Simulation summary

When hexagonal Hf2Zr2Al3 [P6/mmm, no. 191] is calculated with PET-OMat-S (machine-learned potential), the E_form is -0.39 eV/atom.
When cubic Cu5Al [F-43m, no. 216] is calculated with WC, the E_form is 0.01 eV/atom.
We ran PBEsol on orthorhombic YAuAl2 [Cmcm, no. 63] and found that its E_form is -0.72 eV/atom.
When monoclinic CaZnIn [C2/m, no. 12] is calculated with HSE06, the E_form is -0.40 eV/atom.